Simulation summary

Sc2O3 (Pbca), +3.6% biaxial strain in the (100) plane / DFT (r2SCAN) / theoretical bandgap: 4.32 eV [measured: unstrained Sc2O3 (Ia-3): band gap 6.0 eV (approximate)]
PbMgSe2 (R-3m, #166), P-1 order with 50% unlike pairs / GAM / theoretical bandgap: 0.89 eV
RbK2Cu3P2 (R-3m, #166), +0.75% uniaxial strain along [11-20] / hybrid DFT (HSE06) / theoretical bandgap: 2.06 eV
RbKNaP (P63mc, #186) / sX-LDA / theoretical bandgap: 0.45 eV
2H-tungsten(IV) selenide (P63/mmc, #194), +1.12% shear strain between [11-20] and [1-100] / hybrid DFT (HSE06) / theoretical bandgap: 1.52 eV [measured: unstrained WSe2 (2H, P63/mmc): band gap 1.2 eV (bulk, indirect)]
MgHf2B6 (P6/mmm, #191), on the lattice of MgNb2B6 / HSE03 / theoretical bandgap: 0.00 eV
MgLa2NiIn (P4/mmm) / hybrid DFT (HSE06) / theoretical bandgap: 0.00 eV
Gd2C (digadolinium carbide) (R-3m, #166), -2% uniaxial strain along [0001] / hybrid DFT (HSE06) / theoretical bandgap: 0.00 eV